Crystal; Case; Theory; Wiberg bond order of the Fe–O(carboxyl) bond; Lowest Fe–OH2 Wiberg bond index; Maximum iron–water bond order (Wiberg)
aqueous [Fe(C3H2O4)(H2O)4]⁺; "octahedral, sextet, ligand bound by 2 carboxyl O; ligand, in any protonation state: malonate"; ωB97M-V/SMD//B3LYP-D4 with no outer waters; 0.42; 0.19; 0.22